First-principles data

Ni adatom on Ni/Si-terminated fluorite NiSi2(331), ideal cut, lowest-energy termination / DFT-r2SCAN (remark: this method missed its lab check on pure metals' adatoms; which defect holds an off-stoichiometry is unsure; a lower path may exist; this ideal face wouldn't be stable in equilibrium) / activation energy Q for [-110] diffusion, formation plus migration, at exact stoichiometry and 300 °C: 2.99 eV / activation energy for diffusion perpendicular to [-110] (formation + migration), stoichiometric crystal at 300 °C: 3.80 eV